Computed values

[DFT (PBEsol)] SrTiO3 [Amm2], neutral Sr vacancy, 40-atom cell, from the pure elements: defect formation energy = 8.76 eV
[DFT (PBE)] Ta3NbC4 [Pm-3m], neutral Ta vacancy, 32-atom cell, from the pure elements (remark: doubtful): defect formation energy = 4.25 eV
[DFT (r2SCAN)] Mg2 O3 Zn1 [P-3m1], neutral oxygen monovacancy (VO) (next to 6 Mg), 24-atom cell, from the pure elements: defect formation energy = 7.33 eV
[DFT (PBEsol)] IrCoSi2 [P21], neutral Si-on-Co antisite, 32-atom cell, from the pure elements: defect formation energy = 3.59 eV
[PET-OMat-S (machine-learned potential)] Zn3SSeTe [P3m1], neutral Te-on-S antisite, 24-atom cell, from the pure elements: defect formation energy = 0.61 eV
[DFT (r2SCAN)] Hg3 Se1 Te4 Zn2 [Cm], neutral tellurium monovacancy (VTe) (site 4 of 4), 30-atom cell, from the pure elements: defect formation energy = 1.58 eV
[DFT (PBEsol)] ordered Ge0.625Si0.375 [P3m1], neutral germanium monovacancy (VGe) (site 1 of 5), 32-atom cell, Ge-rich: defect formation energy = 2.17 eV
[DFT (PBEsol)] Mo1 N2 Nb1 [P-6m2], neutral nitrogen monovacancy (VN), 48-atom cell, from the pure elements: defect formation energy = 0.66 eV